DFT results

We ran PBE+D3 on trigonal Al2MgO6Sn (P-3m1) (remark: doubtful: the gap is so narrow that the bands may be crossed or inverted) and found that its computed minimum direct band gap is 0.099 eV. When Cs2SnGeCl6 (P4/mmm) is calculated with PET-MAD-S 1.6 (machine-learned potential) (remark: without LO-TO splitting), the ω_max(Γ) is 236 1/cm.